{"formula": "a-TiO2 slab with 4.1 surface OH per nm²", "case": "reaction O-H* + TiCl4 → O-TiCl3* + HCl at a full inhibitor layer of acetic acid (bound by AcOH + OH* → C2H3O2* + H2O; 4.1 per nm²), less one molecule per cell,, supercell area of 1.46 nm²", "xc": "r²SCAN+rVV10", "remark": "one patch of a glass that a learned potential made", "H–Cl distance between the reacting atoms in the transition state [Å]": 1.61, "Ti–O distance between the reacting atoms in the transition state [Å]": 1.86, "O–H distance between the reacting atoms in the transition state [Å]": 1.14, "Ti–Cl distance between the reacting atoms in the transition state [Å]": 2.98}
{"formula": "a-SiO2 slab with 4.1 surface OH per nm²", "case": "reaction O-H* + HfCl4 → O-HfCl3* + HCl at a full inhibitor layer of HCOOH (bound by HCOOH + OH* → CHO2* + H2O; 4.1 per nm²), less one molecule per cell,, supercell area of 1.45 nm²", "xc": "r²SCAN+rVV10", "remark": "one patch of a glass that a learned potential made; the slab has a lower form", "H–Cl distance between the reacting atoms in the transition state [Å]": 1.41, "Hf–O distance between the reacting atoms in the transition state [Å]": 2.15, "O–H distance between the reacting atoms in the transition state [Å]": 1.46, "Hf–Cl distance between the reacting atoms in the transition state [Å]": 2.69}
{"formula": "a-Al2O3 slab with 7.2 surface OH per nm²", "case": "reaction O-H* + MoO2Cl2 → O-MoO2Cl* + HCl at a full inhibitor layer of chlorotrimethylsilane (bound by SiMe3Cl + H* → SiC3H9* + HCl; 2.7 per nm²), less one molecule per cell,, supercell area of 1.11 nm²", "xc": "r²SCAN+rVV10", "remark": "one patch of a glass that a learned potential made; the slab has a lower form", "H–Cl distance between the reacting atoms in the transition state [Å]": 1.44, "Mo–O distance between the reacting atoms in the transition state [Å]": 1.93, "O–H distance between the reacting atoms in the transition state [Å]": 1.38, "Mo–Cl distance between the reacting atoms in the transition state [Å]": 2.85}
{"formula": "hydroxylated monoclinic ZrO2(-111) with 4.5 bridging OH nm⁻²", "case": "reaction O-H* + MoCl5 → O-MoCl4* + HCl at a full inhibitor layer of bis(dimethylamino)dimethylsilane (bound by SiMe2(NMe2)2 + H* → SiC4H12N* + C2H7N; 2.3 per nm²), less one molecule per cell,, supercell area of 1.33 nm²", "xc": "r²SCAN+rVV10", "H–Cl distance between the reacting atoms in the transition state [Å]": 1.49, "Mo–O distance between the reacting atoms in the transition state [Å]": 1.79, "O–H distance between the reacting atoms in the transition state [Å]": 1.28, "Mo–Cl distance between the reacting atoms in the transition state [Å]": 2.75}
{"formula": "a-HfO2 slab with 6.7 surface OH per nm²", "case": "reaction O-H* + MoCl5 → O-MoCl4* + HCl at a full inhibitor layer of butylphosphonic acid (bound by BuPO3H2 + OH* → PC4H10O3* + H2O; 3.3 per nm²), supercell area of 1.19 nm²", "xc": "r²SCAN+rVV10", "remark": "an unconfirmed saddle; one patch of a glass that a learned potential made", "H–Cl distance between the reacting atoms in the transition state [Å]": 1.40, "Mo–O distance between the reacting atoms in the transition state [Å]": 1.76, "minimum reacting O-H separation at the transition state among 3 [Å]": 0.97, "longest reacting O–H distance at the TS (of 3) [Å]": 3.68, "Mo–Cl distance between the reacting atoms in the transition state [Å]": 4.29}